Computed values

bare (0001)-oriented cobalt surface, I atom (bonded to C, and to 2 Co of the surface) of intact adsorbed EtI, areal coverage of 1.19 per square nanometer by r²SCAN+rVV10 (remark: at best metastable, as a reacted form is lower) -> bond length d(I-C) 2.25 Å, shortest adsorbate–surface I–Co distance 2.61 Å, max. I-Co bond length (adsorbate-substrate) 2.62 Å, perpendicular height above the outermost heavy atom of the adsorbate-free substrate 2.4 Å